r2SCAN meta-GGA predicts that Clᵢ migration in NbB₂ [P6/mmm, #191] (Cl surrounded by 2 B and 2 Nb at the rate-determining saddle point for three-dimensional diffusion) (remark: the real crystal is probably full of vacancies, unlike this ideal one) has a nearest Cl–B separation of 1.71 Å, a nearest Cl–Nb separation of 2.22 Å, a Cl offset from the nearest ideal B position of 1.10 Å and a Cl jump distance of 1.04 Å.